Within rev-vdW-DF2, Cu-substituted Al3Sc(111) (one Al replaced in the terminating Al/Sc plane) (remark: this method missed its lab check on pure metals) is found to have a substitution energy (Cu taken from solid Cu, Al returned to solid Al) of 0.61 eV and a segregation energy (from the like site 4.9 Å deep, negative if this site is favored) of 0.31 eV.
a single Mo_Al defect 2.8 Å beneath the Al-terminated RuAl(100) surface was studied in rev-vdW-DF2 (remark: this method missed its lab check on pure metals), where its substitution energy (Mo taken from solid Mo, Al returned to solid Al) equals 0.86 eV and its segregation energy (from the like site 5.8 Å deep, negative if this site is favored) equals 0.25 eV.
Within BEEF-vdW on rescaled rev-vdW-DF2 geometries, W in place of one Zr atom 1.1 Å below the Si-terminated ZrSi2(021) surface (axes c < a < b) (remark: the same calculation in rev-vdW-DF2 missed its lab check on pure metals) is found to have a substitution energy (W taken from solid W, Zr returned to solid Zr) of 1.66 eV and a segregation energy (from the like site 4.6 Å deep, negative if this site is favored) of -0.62 eV.
Ti in place of one Al atom 5.4 Å below the Al-terminated Al3Ti(110) surface was studied in r²SCAN+rVV10 on rescaled rev-vdW-DF2 geometries (remark: the same calculation in rev-vdW-DF2 missed its lab check on pure metals), where its substitution energy (Ti taken from solid Ti, Al returned to solid Al) equals 0.84 eV.
Within RPBE on rescaled rev-vdW-DF2 geometries, F-substituted IrAl(110) (one Al replaced in the terminating Al/Ir plane) (F displaced from the lattice site after relaxation) (remark: the same calculation in rev-vdW-DF2 missed its lab check on pure metals) is found to have a substitution energy (F taken from gaseous HF minus ½ H2, Al returned to solid Al) of 2.47 eV and a segregation energy (from the like site 4.4 Å deep, negative if this site is favored) of -3.62 eV.
Within BEEF-vdW on rescaled rev-vdW-DF2 geometries, substitutional Sn at the Si site 1.9 Å below the Co/Si-terminated CoSi2(110) surface (remark: the same calculation in rev-vdW-DF2 missed its lab check on pure metals) is found to have a substitution energy (Sn taken from solid α-Sn, Si returned to solid Si) of 1.62 eV and a segregation energy (from the like site 3.8 Å deep, negative if this site is favored) of -0.10 eV.
Sb in place of one Co atom 2.1 Å below the Al/Co-terminated CoAl(110) surface was studied in RPBE on rescaled rev-vdW-DF2 geometries (remark: the same calculation in rev-vdW-DF2 missed its lab check on pure metals; metastable, as a structure with a displaced host atom lies over 1 eV lower), where its substitution energy (Sb taken from gaseous SbH3 minus 3/2 H2, Co returned to ferromagnetic solid Co) equals 2.05 eV and its segregation energy (from the like site 4.1 Å deep, negative if this site is favored) equals -1.30 eV.
Cu substituting for one Mo atom at a depth of 1.7 Å in Si-terminated hexagonal MoSi2(10-11) was studied in r²SCAN+rVV10 on rescaled rev-vdW-DF2 geometries (remark: the same calculation in rev-vdW-DF2 missed its lab check on pure metals), where its substitution energy (Cu taken from solid Cu, Mo returned to solid Mo) equals 2.13 eV and its segregation energy (from the like site 4.6 Å deep, negative if this site is favored) equals -0.86 eV.
substitutional Pt at the Si site 4.9 Å below the Ni/Si-terminated NiSi(111) surface (unit cell with b < a < c) was studied in r²SCAN+rVV10 on rescaled rev-vdW-DF2 geometries (remark: the same calculation in rev-vdW-DF2 missed its lab check on pure metals), where its substitution energy (Pt taken from solid Pt, Si returned to solid Si) equals 1.49 eV.
Within rev-vdW-DF2, Mg in place of one Ni atom 4.4 Å below the Ni-terminated δ-Ni2Si(100) surface (axes b < a < c) (remark: this method missed its lab check on pure metals; the clean slab may be magnetic) is found to have a substitution energy (Mg taken from solid Mg, Ni returned to ferromagnetic solid Ni) of 0.95 eV.
Within r²SCAN+rVV10 on rescaled rev-vdW-DF2 geometries, a substitutional Ta atom in the top layer of Cu(110) (remark: the same calculation in rev-vdW-DF2 missed its lab check on pure metals) is found to have a substitution energy (Ta taken from solid Ta, Cu returned to solid Cu) of 2.18 eV and a segregation energy (from the like site 3.7 Å deep, negative if this site is favored) of 0.84 eV.
Within r²SCAN+rVV10 on rescaled rev-vdW-DF2 geometries, a single arsenic atom substituted into the ruthenium lattice 3.0 Å beneath the (10-10) face (remark: the same calculation in rev-vdW-DF2 missed its lab check on pure metals) is found to have a substitution energy (As taken from gaseous AsH3 minus 3/2 H2, Ru returned to solid Ru) of 0.48 eV and a segregation energy (from the like site 4.6 Å deep, negative if this site is favored) of 0.23 eV.
Within RPBE on rescaled rev-vdW-DF2 geometries, Ni in place of one Al atom 2.1 Å below the Al/Ni-terminated NiAl(110) surface (remark: the same calculation in rev-vdW-DF2 missed its lab check on pure metals) is found to have a substitution energy (Ni taken from ferromagnetic solid Ni, Al returned to solid Al) of 1.12 eV and a segregation energy (from the like site 4.2 Å deep, negative if this site is favored) of 0.07 eV.
Al in place of one Si atom 0.4 Å below the Sc-terminated ScSi(010) surface (axes c < a < b) was studied in rev-vdW-DF2 (remark: this method missed its lab check on pure metals; run without spin, though it may be magnetic), where its substitution energy (Al taken from solid Al, Si returned to solid Si) equals 0.65 eV.
a substitutional Ge atom in the top layer of Mo(110) was studied in r²SCAN+rVV10 on rescaled rev-vdW-DF2 geometries (remark: the same calculation in rev-vdW-DF2 missed its lab check on pure metals), where its substitution energy (Ge taken from solid Ge, Mo returned to solid Mo) equals -1.65 eV and its segregation energy (from the like site 4.4 Å deep, negative if this site is favored) equals -1.65 eV.
I in place of one Ir atom 2.2 Å below the Ir(111) surface was studied in BEEF-vdW on rescaled rev-vdW-DF2 geometries (remark: the same calculation in rev-vdW-DF2 missed its lab check on pure metals), where its substitution energy (I taken from gaseous HI minus ½ H2, Ir returned to solid Ir) equals 3.93 eV and its segregation energy (from the like site 4.4 Å deep, negative if this site is favored) equals -0.46 eV.